Computed values

Formula & Space group & Case & Functional & Remark & Result & experimental value \\
\hline
Rb₂AgAlCl₆ & Fm3̄m & - & HISS & - & calculated bandgap energy 4.51 eV & - \\
Mg2Zn3SSe4 & R3m & - & HSE06 & - & ΔEf -1.09 eV atom⁻¹ & - \\
Al₂GaB₆ & R3̄m & - & SG4 & - & ΔEf 0.05 eV atom⁻¹ & - \\
Rb2PtC2 & P-3m1 & on the lattice of Cs2PtC2 & PBEsol & - & calculated direct gap Eg,dir 0.933 eV & - \\
Sr2CaAu3Si6 & C2/m & - & r2SCAN & - & bulk elastic modulus 76 GPa & - \\
Sb₂GaN₂As & P3m1 & - & LDA & - & lowest zone-center optical phonon frequency (negative if imaginary) 69.25 cm^-1 & - \\
InGa₂Al₂N₅ & I4̄m2 & - & PBEsol & doubtful & harmonic average of the effective mass of holes over crystal directions 0.498 mₑ & - \\
MgHg₃S₂Se₂ & R3m & - & PBEsol & without LO-TO splitting & highest-frequency Γ mode without LO–TO splitting 300 cm^-1 & - \\
KSr2Nb3O10 & P4/mmm & - & SevenNet-l3i5 (machine-learned potential) & doubtful: the cell is unstable against strain in DFT & elastic tensor component C11 255.2 GPa; elastic tensor component C12 35.29 GPa; elastic tensor component C13 51.35 GPa; elastic tensor component C33 111.0 GPa; elastic tensor component C44 -51.71 GPa & - \\
V3Al & Pm-3n & - & r2SCAN & - & density ρ 5.446 g/cm^3; mean NN distance 2.464 angstrom; lattice parameter a 4.786 angstrom; average nearest-neighbor distance at the 12-coordinate Al site 2.676 angstrom & a = 4.85 Å (A15) \\
Y₂S₂Se & Immm & [010]–[100] shear strain: +6.75% & HSE06 & - & calculated direct gap Eg,dir 3.088 eV & - \\
AgAlSiSe₄ & I4̄ & - & HSE06 & - & calculated bandgap energy 2.86 eV & - \\
MoWAu₁₀ & C2/m & - & HSE06 & - & cell volume per atom 17.6 Å³/atom & - \\
BeCuP & F-43m & - & PBEsol & - & average electron effective mass 0.43 mₑ & - \\
YLuH₄S₄Cl₂ & Pm & - & PBEsol & - & average electron effective mass 0.69 mₑ & - \\
CaAgGaSe2S & P1 & - & r2SCAN & - & harmonic average of the effective mass of holes over crystal directions 1.086 mₑ & - \\